Computed values

We ran HSE06 + SOC on p-type carriers in ZrSe$_5$ (Cmcm, orthorhombic) and found that its highest power factor over relaxation time (300 K) is 13 ×10¹⁰ W/(m K² s), its highest power factor over relaxation time (600 K) is 26 ×10¹⁰ W/(m K² s) and its highest power factor over relaxation time (900 K) is 47 ×10¹⁰ W/(m K² s).
We ran HSE06 + SOC on p-type carriers in ordered AgAlTe$_{0.5}$Se$_{1.5}$ (C2, monoclinic) and found that its highest power factor over relaxation time (with a coefficient of at least 100 microvolt per K, 300 K) is 13 ×10¹⁰ W/(m K² s).
When electrons as charge carriers in Ag$_3$AsO$_4$ (R3c, rhombohedral) is calculated with HSE06 + SOC, the Seebeck coefficient at 900 K (doping 1e+18 per cm³) is -507 μV/K, the Seebeck coefficient at 900 K (doping 1e+19 per cm³) is -311 μV/K and the Seebeck coefficient at 900 K (doping 1e+20 per cm³) is -135 μV/K.
When Na$_4$ScSbO$_6$ (C2, monoclinic) (at 300 K) is calculated with r2SCAN, the frequency below which heat is carried in 100 nm grains (50%) is 92 cm-1 and the frequency below which heat is carried in 100 nm grains (90%) is 258 cm-1.
We ran r2SCAN on SrZrGeO$_5$ (C2/c, monoclinic) and found that its mean phonon frequency (Sr) is 127 cm-1, its mean phonon frequency (Zr) is 225 cm-1, its mean phonon frequency (Ge) is 300 cm-1 and its mean phonon frequency (O) is 434 cm-1.
We ran r2SCAN on MgPd5Zn2 (I4/mmm) and found that its plasma energy (a) is 4.1 eV and its plasma energy (c) is 3.9 eV.
When the Se 3d photoelectron line of SeO$_2$ (P4$_2$/mbc, tetragonal) (reference: 2H-NbSe2, in space group 194) is calculated with r2SCAN, the binding energy from the valence band top is 56.78 eV, the binding energy shift is 3.68 eV, the initial state part of the shift is 2.05 eV and the screening part of the shift is 1.63 eV.
We ran r2SCAN on stannite Cu$_2$CdGeSe$_4$ (at 300 K) and found that its frequency below which heat is carried (50%) is 26 cm-1 and its frequency below which heat is carried (90%) is 68 cm-1.
We ran r²SCAN and HSE06 on La$_6$FeSn$_2$S$_{14}$ (P3, trigonal) and found that its electronic permittivity is 6.28, its ionic permittivity is 12.0, its refractive index is 2.51, its birefringence is 0.001, its reflectance below the gap is 0.185 and its electronic polarisability is 85.3 Å³ per formula unit.
When Sc$_2$Rh$_5$SiB$_2$ (P4/mbm, tetragonal) is calculated with r2SCAN, the superconducting temperature at other mu star (0.10) is 0.00 K and the superconducting temperature at other mu star (0.16) is 0.00 K.
When GaSiTe$_3$ (P$\bar{3}$1m, trigonal) is calculated with HSE06 + SOC, the undoped conductivity over relaxation time (300 K) is 0.00068 ×10¹⁸ per Ω m s, the undoped conductivity over relaxation time (600 K) is 0.10 ×10¹⁸ per Ω m s and the undoped conductivity over relaxation time (900 K) is 0.79 ×10¹⁸ per Ω m s.
When zeta-Ti$_4$N$_3$ is calculated with r2SCAN, the vibrational free energy (50 K) is 72 meV/atom, the vibrational free energy (100 K) is 71 meV/atom, the vibrational free energy (200 K) is 65 meV/atom, the vibrational free energy (298 K) is 53 meV/atom, the vibrational free energy (600 K) is -21 meV/atom and the vibrational free energy (1000 K) is -173 meV/atom.